natrotantite (Na₂Ta₄O₁₁) was studied in r2SCANh, where its total (electronic + ionic) dielectric constant equals 51.5.
Within r2SCAN+U, with HSE06's ε∞, FeV₂O₆ (C2/c) is found to have a total (electronic + ionic) dielectric constant of 9.0.
Within PBE0, pyrochlore Y₂Hf₂O₇ is found to have a total (electronic + ionic) dielectric constant of 37.1.
Within r2SCANh, X2-Sc₂SiO₅ is found to have a total (electronic + ionic) dielectric constant of 12.7.
CaCoSi2O6 (C2/c) was studied in r2SCAN+U, with HSE06's ε∞, where its total (electronic + ionic) dielectric constant equals 8.4. When it is measured, the static permittivity is 8.5 (monoclinic C2/c, ceramic, at 8-12 GHz, corrected for porosity).
SrV₃O₇ (Pmmn) was studied in r2SCAN+U, with HSE06's ε∞, where its total (electronic + ionic) dielectric constant equals 7.8.
CuTaO₃ (C2/m) was studied in r2SCANh, where its total (electronic + ionic) dielectric constant equals 12.1.
Within r²SCAN, Na₈Si₇O₁₈ (R3̄c) is found to have a total (electronic + ionic) dielectric constant of 7.5.